At the transition-state theory on r2SCAN+rVV10 (no better than guessing on published processes) level, the initial uptake of bis(ethylbenzene)molybdenum with no inhibitor on bare Mo(110) versus amorphous Si3N4 with 4.3 F and 4.3 NH per nm² (precursor at 10 Pa) (remark: this method missed its lab check on sticking probabilities; first steps on ideal surfaces, not a film's selectivity; one patch of a glass that a learned potential made; the slab has a lower form; this approach missed its lab check on selectivity; uptake on Mo(110) may be too high; uptake on fluorinated Si3N4 is rough) shows a base-10 logarithm of the ratio of the uptake rate on Mo(110) to that on fluorinated Si<sub>3</sub>N<sub>4</sub> at 150 °C of 20.8, a base-10 logarithm of the ratio of the uptake rate on Mo(110) to that on fluorinated Si<sub>3</sub>N<sub>4</sub> at 250 °C of 18.2 and a base-10 logarithm of the ratio of the uptake rate on Mo(110) to that on fluorinated Si<sub>3</sub>N<sub>4</sub> at 350 °C of 16.3.